With r2SCAN+rVV10, we obtain for an O dopant on a N site (next to 6 Ti) in tetragonal HfTi₂N₃ (P4/nmm, No. 129) (1/24 substitution) a D(E) averaged from about 0.4 eV below to about 0.4 eV above E_F of 0.381 states/eV per atom.
Calculations on triclinic Hf₅ZrRuS (P1, No. 1) with DFT-r2SCAN yield a D(E) averaged from about 0.4 eV below to about 0.4 eV above E_F of 0.592 states/eV per atom and an energy relative to the composition-weighted average of Zr₆RuS and Hf₆RuS in their P1̄ forms of 9.407 meV/atom.
With rVV10, we obtain for Ir3Co11 (P-6m2) a D(E) averaged from about 0.4 eV below to about 0.4 eV above E_F of 1.208 states/eV per atom, a spin polarization around the Fermi energy of -20.21 % and a maximum local spin moment of 1.621 μB.
Calculations on HfZrMnSi2 (C2/m) with DFT-HSE06 yield a D(E) averaged from about 0.4 eV below to about 0.4 eV above E_F of 0.454 states/eV per atom.
Calculations on cubic VMoMn₄ (F4̄3m, No. 216) with SCAN+rVV10 yield a D(E) averaged from about 0.4 eV below to about 0.4 eV above E_F of 1.279 states/eV per atom.
With DFT-PBEsol, we obtain for tetragonal Sr₂Pt₃PdSi₄ (P4̄m2, No. 115) a D(E) averaged from about 0.4 eV below to about 0.4 eV above E_F of 0.463 states/eV per atom.
Calculations on orthorhombic CaAu₂Ge₂ (Fmmm, No. 69) with DFT-PBEsol yield a D(E) averaged from about 0.4 eV below to about 0.4 eV above E_F of 0.311 states/eV per atom.
With DFT-HSE06, we obtain for a Ga dopant on a Ti site in orthorhombic ZrTi₂N₄ (Cmcm, No. 63) (1/12 substitution) a D(E) averaged from about 0.4 eV below to about 0.4 eV above E_F of 0.094 states/eV per atom.
Calculations on a Nb dopant on a Zr site in tetragonal Sc₃ZrSn₂ (P4̄m2, No. 115) (1/4 substitution) with DFT-HSE06 yield a D(E) averaged from about 0.4 eV below to about 0.4 eV above E_F of 0.516 states/eV per atom.
With DFT-r2SCAN, we obtain for orthorhombic Ba₂SrRuO₅ (Immm, No. 71) a D(E) averaged from about 0.4 eV below to about 0.4 eV above E_F of 0.312 states/eV per atom, a spin polarization around the Fermi energy of -33.56 % and a maximum local spin moment of 0.758 μB.
With HISS, we obtain for an Ag dopant on a Co site (12-fold site) in hexagonal Co₂Al₅ (P6₃/mmc, No. 194) (1/8 substitution) a D(E) averaged from about 0.4 eV below to about 0.4 eV above E_F of 0.204 states/eV per atom.
Calculations on cubic Ta₂WMo (Fm3̄m, No. 225) with rSCAN yield a D(E) averaged from about 0.4 eV below to about 0.4 eV above E_F of 0.730 states/eV per atom.
With DFT-HSE06, we obtain for hexagonal WNi₂ (P6/mmm, No. 191) a D(E) averaged from about 0.4 eV below to about 0.4 eV above E_F of 0.608 states/eV per atom.
With HSEsol, we obtain for a neutral Al-site vacancy in triclinic Pt₈PdAl₂ (P1̄, No. 2) (33-atom supercell) a D(E) averaged from about 0.4 eV below to about 0.4 eV above E_F of 0.540 states/eV per atom.
Calculations on tetragonal Pt₃Ag (I4/mmm, No. 139) with DFT-PBEsol yield a D(E) averaged from about 0.4 eV below to about 0.4 eV above E_F of 1.090 states/eV per atom.
With DFT-r2SCAN, we obtain for trigonal Ti₃AgS₆ (P3̄1c, No. 163) a D(E) averaged from about 0.4 eV below to about 0.4 eV above E_F of 0.460 states/eV per atom.